Formula, Symmetry, System, Method, Remark, Result
Al1 Mo6 Pt1, "Pm3̄, cubic", "neutral antisite Al on the Pt sublattice (AlPt), 32-atom cell, from the pure elements", DFT-PBEsol, -, E_f 0.1 eV
Li2 O6 Te1 Zr1, "R3, rhombohedral", "neutral Zr vacancy (VZr), 40-atom cell, from the pure elements", DFT-PBE, -, E_f 15.6 eV
Cu1 In4, "Ccce, orthorhombic", "(1 1 0) surface, 10.9 Å film", DFT-r2SCAN, doubtful: it includes the strain energy of another functional's geometry, γ_surf 0.6 J m-2
magnesium silicon nitride, "P3m1, trigonal", "(112̄0) surface, 6.2 Å film", DFT-r2SCAN, -, electron affinity (EA) 2.8 eV